When Li₂PdC₃ (P3̄m1) is calculated with DFT-r2SCAN, the formation energy per atom is -0.03 eV atom⁻¹.

We ran optB86b-vdW on Tl₅BiO₄ (P2/m) and found that its formation energy per atom is -0.75 eV atom⁻¹.

We ran DFT-r2SCAN on Mo₃P (I4̄2m) and found that its formation energy per atom is -0.36 eV atom⁻¹.

We ran DFT-r2SCAN on LuBO₃ (Cmcm) and found that its formation energy per atom is -3.28 eV atom⁻¹.

When BiI₂Cl (Immm) is calculated with r2SCAN+D4, the formation energy per atom is -0.72 eV atom⁻¹.

We ran DFT-PBE on MnFe₂IrSi₂ (P3̄m1) and found that its formation energy per atom is -0.44 eV atom⁻¹.

When Hg₂Zn₂(SO₄)₃ (C2/c) (without spin polarization) is calculated with r2SCAN+rVV10, the formation energy per atom is -1.37 eV atom⁻¹.

We ran r2SCAN+rVV10 on KH (Fm-3m) and found that its formation energy per atom is -0.31 eV atom⁻¹. Measurements on it find a formation enthalpy of -58 kJ/mol (298 K, calorimetry).